Simulation summary

Mg$_{6}$S$_{2}$SeTe$_{3}$ in P3m1 was studied in DFT (r2SCAN), where its mean electron mass equals 0.26 electron masses.
Pb$_{5}$GeSe$_{3}$S$_{3}$ in P4/mmm was studied in hybrid DFT (HSE06), where its mean electron mass equals 0.18 electron masses.
Within DFT (PBEsol), BaTaNO$_{2}$ in P4/mmm (remark: doubtful: the gap is so narrow that the bands may be inverted) is found to have a mean electron mass of 0.34 electron masses.
InGa$_{4}$P$_{2}$As$_{3}$ in Imm2 (-1% [010] uniaxial strain) was studied in DFT (r2SCAN), where its mean electron mass equals 0.07 electron masses.
NaAg₂AlCl₆ in R3 (+2.4% biaxial strain in the (10-10) plane) was studied in DFT (r2SCAN), where its mean electron mass equals 0.37 electron masses.
Within DFT (PBEsol), Sc$_{2}$InAlN$_{4}$ in Cm is found to have a mean electron mass of 0.52 electron masses.
ordered Zr$_{0.75}$Ti$_{0.25}$O$_{2}$ in P$\bar{4}$3m (under 2.5 GPa pressure) was studied in hybrid DFT (HSE06) (remark: doubtful), where its mean electron mass equals 2.47 electron masses.
ordered Mg$_{0.5}$Zn$_{0.5}$Se in R3m (under biaxial strain of +1.6% in the (10$\bar{1}$0) plane) was studied in DFT (PBEsol), where its mean electron mass equals 0.13 electron masses.